Computed values

r²SCAN run on Li2CaAg2P2 (R-3m, No. 166), (10-11) surface plane, 10.9-Å-thick slab finished: EA = 3.1 eV
r²SCAN run on ZrWSi (Pnma, No. 62), (001) surface plane, 8.2-Å-thick slab finished: mean NN distance = 2.596 Å, film thickness t from the outermost nuclear positions = 6.591 Å, smallest interatomic separation = 2.511 Å
r²SCAN run on Ba3Cr2O8 (barium chromate(V)) (R-3m, No. 166), calcium replacing barium (CaBa) (6-fold site), 1-in-6 replacement finished: substitution energy = 0.5 eV
GGA-PBEsol run on ZrNi2In5 (C2/m, No. 12), cobalt replacing nickel (CoNi), 1-in-8 replacement finished: substitution energy = 0.5 eV
GGA-PBEsol run on Co2PdNi5 (R3m, No. 160), (11-20) surface plane, 5.0-Å-thick slab finished: E_surf = 2.5 J m-2
r²SCAN+rVV10 run on CaWO4 (calcium tungstate) (I41/a, No. 88), manganese replacing tungsten (MnW), x_Mn = 25% finished: computed E_LUMO − E_HOMO = 0.460 eV
HSE03 run on Pb4SnTe5 (I4/mmm, No. 139), (100) surface plane, 9.1-Å-thick slab finished: EA = 3.8 eV
r²SCAN+SOC run on LiLuTe2 (R-3m, No. 166), (11-20) surface plane, 10.5-Å-thick slab finished: valence band maximum below the vacuum level = 4.8 eV